Calculated properties

With PET-OMat-S (machine-learned potential), we obtain for ordered Mg0.25Zn0.75O [Cc] ((001) biaxial strain, ε = -1%) an E_strained − E_unstrained of 1.455 meV atom⁻¹ and a mean in-plane normal stress in the tension-positive convention of -1.831 GPa.
Calculations on Cu2CdSnO4 [C2/m] ((001) biaxial strain, ε = +1%) with MACE-MPA-0+D3(BJ) (machine-learned potential) yield an E_strained − E_unstrained of 1.720 meV atom⁻¹ and a mean in-plane normal stress in the tension-positive convention of 1.916 GPa.
With PET-MAD-S 1.6 (machine-learned potential), we obtain for a nanosheet of Sb2Se2Te (+1.5% in-plane uniaxial strain perpendicular to the shortest lattice vector) an E_strained − E_unstrained of 1.150 meV atom⁻¹ and a σ_2D (uniaxial, tensile positive) of 0.800 N/m.
Calculations on Cs2Cd2Cl3Br3 [P-6m2] (+3% biaxial strain in the (10-10) plane, other dimensions held) with PET-OMAD-S (machine-learned potential) yield an E_strained − E_unstrained of 5.645 meV atom⁻¹ and a mean in-plane normal stress in the tension-positive convention of 0.864 GPa.
Calculations on MnNi3 [Pm-3m] (+1.6% equibiaxial strain in (110), other strain components zero) with MEAM (force field) yield an E_strained − E_unstrained of 6.935 meV atom⁻¹ and a mean in-plane normal stress in the tension-positive convention of 5.905 GPa.
With DFT (PBEsol), we obtain for NaLaTi2O6 [Amm2] ((010) biaxial strain, ε = +1.2%) an E_strained − E_unstrained of 3.439 meV atom⁻¹ and a mean in-plane normal stress in the tension-positive convention of 4.160 GPa.
With DFT (PBE), we obtain for BaSrIn2O5 [Cc] (uniaxial [100] strain of +1.5%) an E_strained − E_unstrained of 0.972 meV atom⁻¹ and a σ_uniaxial (tensile > 0) of 1.247 GPa.
With PET-OMat-S (machine-learned potential), we obtain for YSc2InN4 [I-4m2] (uniaxial [110] strain of +0.8%) an E_strained − E_unstrained of 0.700 meV atom⁻¹ and a σ_uniaxial (tensile > 0) of 2.185 GPa.
Calculations on GaAl2As3 [P3m1] ((0001) biaxial strain, ε = -2.4%) with r2SCAN meta-GGA yield an E_strained − E_unstrained of 15.03 meV atom⁻¹ and a mean in-plane normal stress in the tension-positive convention of -4.517 GPa.
With rigid-ion Morse (force field), we obtain for MnO [R-3m] ((0001) biaxial strain, ε = -2%) (remark: doubtful) an E_strained − E_unstrained of 7.271 meV atom⁻¹ and a mean in-plane normal stress in the tension-positive convention of -5.489 GPa.
With DFT-LDA, we obtain for SiO2 [P6222] (-2.25% uniaxial strain along [0001]) an E_strained − E_unstrained of 1.792 meV atom⁻¹ and a σ_uniaxial (tensile > 0) of -1.807 GPa.
Calculations on ordered AlP0.5As0.5 [R3m] (uniaxial [0001] strain of +3%) with GFN1-xTB (tight binding) yield an E_strained − E_unstrained of 6.533 meV atom⁻¹ and a σ_uniaxial (tensile > 0) of 3.242 GPa.